Simulation summary

| compound | symmetry | case | method | remark | result |
|---|---|---|---|---|---|
| monoclinic Zn₃MgS₂Se₂ | Pm | - | r2SCAN | - | calculated lowest direct band-gap energy E_dir 2.402 eV |
| cubic CuNbTaHf | F-43m | in the unit cell of HfTaNbIr | HSEsol+SOC | - | electronic density of states near the Fermi level (within about 0.2 eV) 0.697 states/eV per atom; average Fermi velocity 3.869 10⁵ m/s |
| tetragonal VTi₄C₄ | I4/m | - | SCAN | doubtful: it includes the strain energy of another functional's geometry | ΔE_f -0.90 eV per atom |
| TiSiC2 | R3m | - | r2SCAN | - | G_VRH 77.30 GPa; Young's modulus (Voigt–Reuss–Hill average) 204.2 GPa; elastic modulus C11 359.8 GPa; elastic modulus C12 106.9 GPa; elastic modulus C13 97.91 GPa |